Computed values

Mn1 Pr1 Rh1 Si2 in I4̄m2, #119; PBEsol+DMFT at 600 K with a fixed double counting, paramagnetic (remark: 4f levels left out; 4f moments left out); Eg (DMFT, paramagnetic): 0.0 eV; max. local √⟨m_z²⟩ (DMFT): 3.19 μB; largest PM-state long-lived site magnetic moment along one axis calculated with DMFT: 2.88 μB
Al3 C3 Ti1 in P6₃/mmc, #194; DFT (r2SCAN); magnetic moment: 0.00 μ_B/atom
Co7 Fe1(110) surface in Im3̄m, #229; DFT (r2SCAN); surface energy σ: 2.48 J m-2
monoclinic bismuth scandium oxide; r2SCAN+rVV10; magnetic moment: 0.00 μ_B/atom
C1 Nb3 Ni3 in Fd3̄m, #227; DFT (r2SCAN); maximum local magnetic moment: 0.41 μB; saturation magnetization: 0.16 T; magnitude of the spin polarisation of the Fermi-level density of states: 16 %; min(E_non-FM) − EFM: 10 meV per magnetic atom
layered hexagonal MgMoN₂; r2SCANh; calculated band gap: 1.28 eV
CrVO4-type VPO4 in Cmcm; DFT (HSE06); bandgap of the HSE06 calculation used as input to G0W0: 3.19 eV
Al1 Li1 O1 Y2(101) surface in P4/mmm, #123; DFT (r2SCAN); workfunction: 3.11 eV
ordered GaSb₀.₅P₀.₅ in I4̄2d, #122; r2SCAN+rVV10; ρ: 5.08 g/cm3; ΔE vs. competing phases: 34 meV atom⁻¹; cohesive energy per atom: 3.43 eV/atom
Cr1 O7 Rb1 V2 in P2/c, #13; DFT (r2SCAN) (remark: the magnetic order is undecided); maximum local magnetic moment: 2.32 μB; saturation magnetization: 0.25 T; min(E_non-FM) − EFM: 0.0 meV per magnetic atom
K2 S3 Ti1 in C2/c, #15; DFT (r2SCAN); ρ: 2.31 g/cm3; ΔE vs. competing phases: -34 meV atom⁻¹; cohesive energy per atom: 4.14 eV/atom
SrCaYRuO6 in Pc; DFT (r2SCAN); formation energy: -2.72 eV/atom
Ta4NiGa in P4/nbm, (110) surface, no spin; DFT (r2SCAN); surface energy σ: 2.86 J m-2
Ti4PdZn in P4/mmm; DFT (r2SCAN); formation energy: -0.32 eV/atom
Ge1 Hf3 O8 in I4̄2m, #121; r2SCANh; formation energy: -3.33 eV/atom
Ag1 Cu1 Ga2 Se2 Te2 in C2, #5; r2SCAN+rVV10; ρ: 5.86 g/cm3; ΔE vs. competing phases: 34 meV atom⁻¹; cohesive energy per atom: 3.37 eV/atom